Simulation summary

formula  space group  functional  shear modulus [GPa]  Young's modulus [GPa]
monocalcium aluminate  No. 11  r2SCAN  83  212
WNa₃O₅  No. 14  r2SCAN+U  20  51
molybdenum dioxide  No. 4  r2SCAN  129  325
Ti₁₃Pt₂N₁₂  No. 166  r2SCAN  139  357
KHf2Ta7C9  P4/mmm  r2SCAN  101  258
V₂Pd₂K₂OS₇  No. 4  r2SCAN+U+rVV10  9  24
In₃Sc₈Ba₃S₁₆  No. 166  r2SCAN+rVV10  32  79
ZrHf₂InRb₃CsSbO₁₂  No. 156  PBEsol  62  163
HfRhAl₆Ag₈F₃₂  No. 2  r2SCAN  23  59
Sr₄Sb₆O₁₉  No. 201  r2SCAN  42  113
Y23Ir20  R-3m  r2SCAN  51  135
MgEr₆Ge₂S₁₄  No. 143  r2SCAN  35  90